Computed values

Crystal; Space group; Case; Functional; Remark; Result
ZrOS (zirconium oxysulfide); P2₁3; oxygen vacancy; DD-RSH-CAM; further charges may be stable; "(2+/+) thermodynamic transition level above the valence band edge 1.96 eV; (2+/+) thermodynamic transition level below the conduction band edge 1.88 eV; (+/0) thermodynamic transition level above the valence band edge 2.47 eV; (+/0) thermodynamic transition level below the conduction band edge 1.37 eV"
(110)-oriented Ge₃O₄ surface; P4₂/mbc; top layer Ge, then O; r2SCAN; -; outward displacement of the outermost Ge atoms relative to the slab centre -0.37 Å